compound; symmetry; system; functional; remark; formation energy from the elements [eV/atom]
BiLiSCl2; Cmcm; -; PBE+D3; doubtful: it includes the strain energy of another functional's geometry; -1.20
Fe3NiB4; Pm; -; optB88-vdW; doubtful: it includes the strain energy of another functional's geometry; -0.32
strontium cobalt vanadate; R-3; -; PBE+U; -; -2.26
In2Ba; P4/nmm; -; PET-OMAD-S (machine-learned potential); -; -0.47
Sn4Ni3Pt; R3m; -; RPBE; -; -0.09
Li2Cl3; R-3c; -; LDA; -; -1.46
Mo2Ta; I4/mmm; -; PBE; -; -0.17
Hf2GeO6; Immm; -; SevenNet-0 (machine-learned potential); -; -2.66
Ca2Cu3O4Cl2; I4/mmm; -; r2SCAN; doubtful: it includes the strain energy of another functional's geometry; -1.69
Fe3Ag; Pm-3m; -; PBEsol; -; 0.36
InAuO2; R-3m; -; LDA; -; -1.21
calcium magnesium silicide; P4/nmm; -; PBEsol; -; -0.43
ordered In1.5Ga0.5O3; R-3; R-3 ordering, 50% unlike pairs; WC; doubtful: it includes the strain energy of another functional's geometry; -1.68
ordered CdSe0.2Te0.8; I-4; -; LDA; doubtful: it includes the strain energy of another functional's geometry; -0.39
ordered Ta0.5Nb0.5Sb; Pc; -; PET-OMAD-S (machine-learned potential); -; -0.13
LiAlPI; P63mc; -; PBE; doubtful: it includes the strain energy of another functional's geometry; -0.17
Ni3GeSi2; P21/m; -; PBEsol; -; -0.44
Zn3SeTe2; P63mc; -; PBE; -; -0.52
BiCd2NTe6; P31m; -; PBE; -; 0.18
In2Cu3Sn2; C2/m; -; WC; doubtful: it includes the strain energy of another functional's geometry; 0.11
In2AlP2Sb; I-4m2; -; PET-MAD-S 1.6 (machine-learned potential); -; -0.37
VTaN; P3m1; -; PBE; -; -0.85
MoTaSe2Te2; P-6m2; -; PBE+D3(BJ); -; -0.44
RhCu5Al2; R-3m; -; PET-OMAD-S (machine-learned potential); -; -0.24